slab model of the orthorhombic Pca21 ZrO2 (100) surface (free-standing, 2 cation layers), c as the polar axis, lateral cell dimensions optimized, areas of the unrelaxed slab, no adsorbates / r2SCAN+rVV10 (remark: not checked against measurements; the film left that phase as it relaxed, and what it became depends on the search) / average bond length d_avg of surface O coordinated to 2 metal atoms: 1.96 angstrom / average net atomic charge (Bader) of surface oxygen with 2 cation neighbors: -1.23 e / average bond length d_avg of surface O coordinated to 4 metal atoms: 2.23 angstrom / average net atomic charge (Bader) of surface oxygen with 4 cation neighbors: -1.38 e
slab model of the orthorhombic Pca21 HfO2 (010) surface (free-standing, 2 cation layers), polar along c, both faces bare / r2SCAN+rVV10 (remark: not checked against measurements) / average bond length d_avg of surface O coordinated to 2 metal atoms: 1.96 angstrom / average net atomic charge (Bader) of surface oxygen with 2 cation neighbors: -1.21 e / average bond length d_avg of surface O coordinated to 4 metal atoms: 2.18 angstrom / average net atomic charge (Bader) of surface oxygen with 4 cation neighbors: -1.34 e
a free-standing (101) film of 6 cation layers cut from rutile (P42/mnm) TiO2, 2×1 cell, with 5 H2O taken up on each face per 50 Å² cell / r2SCAN+rVV10 (remark: not checked against measurements; some molecules are loosely bound and turn easily; sensitive to the arrangement of H) / ⟨M–O⟩ bond length of 2-coordinated O at the higher-vacuum-level termination: 1.83 angstrom / average Bader charge of O bonded to 2 cations at the surface with the higher vacuum level: -1.11 e / ⟨M–O⟩ bond length of 3-coordinated O at the higher-vacuum-level termination: 1.97 angstrom / average Bader charge of O bonded to 3 cations at the surface with the higher vacuum level: -1.19 e / average cation–OH bond length for OH coordinated to 1 cation on the higher-vacuum-level face: 1.95 angstrom / mean net charge per OH from Bader analysis (bound to 1 cation, higher-vacuum-level face): -0.62 e
a free-standing (110) film of 8 cation layers cut from polar orthorhombic (Pca21) Hf0.5Zr0.5O2, polar axis c, Hf and Zr in alternate planes, at +1.5% biaxial strain, bare / r2SCAN+rVV10 (remark: not checked against measurements) / average bond length d_avg of surface O coordinated to 2 metal atoms: 2.00 angstrom / average net atomic charge (Bader) of surface oxygen with 2 cation neighbors: -1.25 e / average bond length d_avg of surface O coordinated to 3 metal atoms: 2.12 angstrom / average net atomic charge (Bader) of surface oxygen with 3 cation neighbors: -1.32 e